Simulation summary

Formula & Symmetry & System & Theory & Remark & Fractional contribution to the kinetic energy of the mode from one oxygen atom located 1.66 Å from the defect silicon & Fraction of the mode's kinetic energy localized on the defect's Si atom & Fractional contribution to the kinetic energy of the mode from one oxygen atom located 1.72 Å from the defect silicon \\
\hline
monoclinic hafnium(IV) oxide & P2$_1$/c & Si$_{\mathrm{Hf}}$–Ti$_{\mathrm{Hf}}$ pair, charge 0, C1 symmetry, local vibrational mode: the 2nd highest of 2, mainly a stretch of O-Si & DFT (r2SCAN) & may lie within the host's longitudinal optical band & 0.55 & 0.26 & 0.04 \\